GeS₂ (Fdd2, orthorhombic), iridium-on-germanium substitution (IrGe) (site 1 of 2), x_Ir = 8.33% / r2SCAN+D3(BJ) / net spin moment of the cell: 1 μB / largest spin moment on one atom: 0.386 μB